First-principles data

formula & space group & system & method & work function φ [eV] \\
\hline
Sc$_3$AlC$_4$ (112) surface & No. 71 & - & r2SCAN meta-GGA & 3.44 \\
Ti$_2$ZnGa$_3$ (130) surface & No. 65 & - & r2SCAN meta-GGA & 4.29 \\
BaNi2Al9 & P6/mmm & (10-10) surface, no spin & r2SCAN meta-GGA & 3.28 \\
Ba$_3$Pt (010) surface & No. 65 & - & r2SCAN meta-GGA & 2.33 \\
3R-tantalum carbosulfide (0001) surface & No. 166 & - & r2SCAN+D4 & 5.55 \\
ThWSn$_2$ (010) surface & No. 62 & - & r2SCAN+rVV10 & 3.85 \\
LaIr3 & R-3m & (0001) surface & r2SCAN meta-GGA & 2.68 \\
Co3Ni8 & C2/m & (31-2) surface & r2SCAN meta-GGA & 4.95 \\
CaPdSn$_2$ (170) surface & No. 63 & - & r2SCAN meta-GGA & 3.40 \\
Cu$_3$O$_2$ (11-20) surface & No. 166 & - & r2SCAN meta-GGA & 5.57 \\
BaPt$_3$In$_2$ (30-31) surface & No. 191 & - & r2SCAN meta-GGA & 3.43 \\
Y$_3$PtO (010) surface & No. 63 & - & r2SCAN+rVV10 & 3.33 \\
tantalum tetratelluride (TaTe$_4$) & No. 124 & (210) slab & DFT (PBEsol) & 4.17 \\
Fe$_5$Si$_3$ (10-11) surface & No. 193 & - & r2SCAN meta-GGA & 4.54 \\
Sc$_3$PN (001) surface & No. 62 & - & r2SCAN meta-GGA & 3.20 \\
Mg$_2$Rh$_5$SiB$_2$ (110) surface & No. 127 & - & r2SCAN meta-GGA & 4.56 \\
Ti$_3$Se$_4$ (11-20) surface & No. 176 & - & DFT (PBEsol) & 4.46 \\
TaNb$_2$C$_2$ (01-15) surface & No. 166 & - & r2SCAN meta-GGA & 4.05 \\
TaNb$_8$ (301) surface & No. 139 & - & r2SCAN meta-GGA & 4.61 \\
LiAg$_5$Cd$_4$ (01-1) surface & No. 2 & - & r2SCAN meta-GGA & 3.93 \\
La3AuO & Pnma & (031) surface & r2SCAN meta-GGA & 2.98 \\
dihafnium nitride (Hf$_2$N) & No. 136 & (101) slab & DFT (PBEsol) & 3.30 \\
Ti$_3$MoIr$_2$ (100) surface & No. 65 & - & r2SCAN meta-GGA & 4.68 \\
CsCl-type TiRu (210) surface & - & - & r2SCAN meta-GGA & 3.93 \\
La$_3$Ir$_2$ (10-11) surface & No. 148 & - & r2SCAN meta-GGA & 2.77 \\
Sr$_2$F$_5$ (010) surface & No. 72 & - & r2SCAN meta-GGA & 8.33 \\
La2O & P4/mmm & (110) surface & r2SCAN meta-GGA & 2.43 \\
SrNi2Al9 & P6/mmm & (10-11) surface, no spin & r2SCAN meta-GGA & 3.68 \\
Ta$_4$Os (310) surface & No. 87 & - & r2SCAN meta-GGA & 4.76 \\
MnFe$_8$ (001) surface & No. 139 & - & r2SCAN meta-GGA & 3.79 \\
Na$_3$Sn (100) surface & No. 139 & - & r2SCAN meta-GGA & 2.84 \\
Zr2AlGe & P21/m & (111) surface & r2SCAN meta-GGA & 4.28 \\